Calculated properties

Within r²SCAN+rVV10, a film of β-SiB₃(100) on cubic SrSe(100) is found to have a work per unit area to separate the interface into two free surfaces of 1.06 J/m^2, a minimum distance across the interface d_min of 2.22 Å and an interface dipole Δ of 2.62 eV. a film of α-GaGeTe(0001) on cubic C(110) was studied in r²SCAN+rVV10, where its minimum distance across the interface d_min equals 2.37 Å. Within r²SCAN+rVV10 with HSE06 band edges, cubic BaO(100) deposited on tetragonal Nd₂O₂Te(101), lattice match 2 (remark: 4f levels left out) is found to have a valence band offset Ev(BaO) − Ev(Nd₂O₂Te) of -1.47 eV and a conduction band offset Ec(BaO) − Ec(Nd₂O₂Te) of -0.418 eV. Within r²SCAN+rVV10, a film of hexagonal PtSb(101̄0) on tetragonal ZnSnP₂(101) is found to have a minimum distance across the interface d_min of 2.35 Å and an interface dipole Δ of 0.320 eV. Within r²SCAN+rVV10 with HSE06 band edges, Rh(001) on BaO-ended BaSnO3(001) (cubic perovskite structure) is found to have a barrier height ΦBn of -0.148 eV. Hf4N3 (R3m) was studied in r2SCAN, where its crystallographic density Dx equals 13.57 g/cm3, its energy relative to the most stable decomposition products equals 53 meV per atom, its crystal binding energy relative to isolated atoms equals 7.39 eV per atom and its DOS at EF equals 0.38 per eV per atom. Within r2SCAN, Ti₅Nb (No. 8) is found to have a site magnetic moment (max.) of 0.46 Bohr magnetons, a μ0M of 0.00 T and a Fermi-level spin polarization magnitude of 0.00 %. Pm-3m Sc3InN(110) on P21/c LaTaO4(001), fit 2 was studied in r²SCAN+rVV10 with HSE06 band edges (remark: this method failed a lab check: a barrier's change between two metals on one substrate), where its barrier height ΦBn equals 0.589 eV and its barrier height ΦBp equals 4.41 eV. a film of cubic NaBr(100) on rhombohedral RbDyO₂(101̄1), lattice match 3 was studied in r²SCAN+rVV10, where its work per unit area to separate the interface into two free surfaces equals 0.296 J/m^2, its minimum distance across the interface d_min equals 2.25 Å and its interface dipole Δ equals 1.78 eV. Within r²SCAN+rVV10 with HSE06 band edges, the 2D heterostructure W₀.₂₅Mo₀.₇₅S₂/PtSeS (remark: this method failed a lab check: barrier for holes) is found to have a valence band offset Ev(PtSeS) − Ev(Mo₀.₇₅W₀.₂₅S₂) of -0.564 eV. a film of orthorhombic PtSi(011) on tetragonal BaAl₂Te₄(100) was studied in r²SCAN+rVV10 (remark: this method failed a lab check: work of separation), where its work per unit area to separate the interface into two free surfaces equals 0.502 J/m^2. a film of body-centered cubic Nb(110) on monoclinic SrGa₄O₇(001) was studied in r²SCAN+rVV10 (remark: this method failed a lab check: work of separation), where its work per unit area to separate the interface into two free surfaces equals 2.56 J/m^2. Zr₂CuGa₃ (No. 8) was studied in r2SCAN, where its formation energy per atom equals -0.60 eV per atom. a film of cubic TiRu(100) on zircon-type ZrSiO₄(110) was studied in r²SCAN+rVV10, where its minimum distance across the interface d_min equals 1.96 Å and its interface dipole Δ equals -0.119 eV. Within r²SCAN+rVV10 with HSE06 band edges, the trigonal Sc₂C(0001)/trigonal Te(101̄0) interface (remark: this method failed a lab check: a barrier's change between two metals on one substrate) is found to have a barrier height ΦBn of 0.467 eV and a barrier height ΦBp of -0.0557 eV. Pm-3m TiRu(110) on Fm-3m NaF(100) was studied in r²SCAN+rVV10 (remark: this method failed a lab check: work of separation), where its work per unit area to separate the interface into two free surfaces equals 0.493 J/m^2.